Calculated properties

When In3GaAl4O12 in R3 (at 5 GPa) is calculated with GGA-PBEsol, the electron effective mass m* is 0.31 mₑ.

We ran r²SCAN on cubic double perovskite Ba₂BiSbO₆ (+2.4% biaxial strain in the (001) plane, other dimensions held) and found that its directionally averaged hole effective mass (harmonic mean) is 0.639 mₑ, its elastic strain energy is 16.58 meV per atom and its average in-plane stress (tensile positive) is 6.914 GPa.

We ran PBE+D3 on SiGe2N4 in P21/m (+4.5% shear strain between [001] and [010]) and found that its calculated band gap E_g is 2.8 eV.

We ran vdW-DF-cx on alpha-plumbous oxide in P4/nmm (remark: doubtful: the reference from which the result counts may be unsound) and found that its total-energy difference E − E_Cmce is 16.63 meV per atom.

We ran GGA-PBE on monoclinic PtP₂SnSe₆ in C2 (-0.5% uniaxial strain along [001]) and found that its directionally averaged hole effective mass (harmonic mean) is 1.794 mₑ.

We ran GGA-PBEsol on monoclinic GeSiO₂S₂ in C2 (+1.5% shear strain between [010] and [100]) (remark: doubtful) and found that its electron effective mass m* is 0.94 mₑ.

When tetragonal lithium scandium oxide (LiScO₂) in I4₁/amd is calculated with vdW-DF, the ΔE_f is -3.3 eV atom⁻¹.

In the lab, NaF (Fm-3m) shows a band gap of 11.5 eV. When villiaumite (sodium fluoride) is calculated with WC, the calculated band gap E_g is 6.4 eV.

When trigonal SnCd₂Se₂Te in P3m1 (at 1.5 GPa) is calculated with PW91, the density of electronic states g(E) within roughly 0.2 eV on either side of the Fermi level is 0.145 states/eV per atom.

When tetragonal perovskite lead titanium oxide (+2.4% uniaxial strain along [001]) is calculated with HSE06, the calculated band gap E_g is 3.3 eV.

When MnFe2Pd2Ni7 in Pmm2 (-1.6% uniaxial strain along [010]) is calculated with SevenNet-l3i5 (machine-learned potential), the average volume per atom is 12 Å³ per atom.

Measurements on VO2 (P21/c) find a band gap of 0.6 eV (298 K). When tetragonal rutile vanadium(IV) oxide (started as rutile) is calculated with GGA-PBE, the calculated band gap E_g is 0.0 eV.

When L12 PtAu₃ in Pm-3m (+0.5% uniaxial strain along [111]) is calculated with MACE-MPA-0 (machine-learned potential), the elastic strain energy is 0.166 meV per atom and the longitudinal stress in uniaxial tension (+) or compression (−) is 0.600 GPa.

We ran GFN1-xTB (tight binding) on hexagonal NbW₂MoSe₈ in P-6m2 (remark: doubtful: it relaxed to a cell whose proportions differ from the given one's by over 8%) and found that its elastic constant C33 is 86.56 GPa, its elastic constant C44 is 8.15 GPa and its VRH Poisson's ratio is 0.282.

We ran MACE-MPA-0 (machine-learned potential) on monoclinic Pt₄SiGe₃ in Pm (+1% biaxial strain in the (010) plane) and found that its elastic strain energy is 1.583 meV per atom and its average in-plane stress (tensile positive) is 1.530 GPa.

When K2MgSnO4 in F-43m is calculated with mBJ, the electron effective mass m* is 0.57 mₑ.